Computed values

Crystal & Case & Method & Remark & Singlet-to-triplet excitation energy [eV] \\
\hline
wurtzite GaN (0001) slab model (space group P63mc, 6 cation layers, no substrate) & 2 each of F⁻ and H⁺ adsorbed on the positive and negative surfaces, respectively, per 2×2 cell of 35 Å² & r²SCAN+rVV10 & not checked against measurements; unsure, as the film's gap is nearly or fully closed in r2SCAN+rVV10; rough & 2.1 \\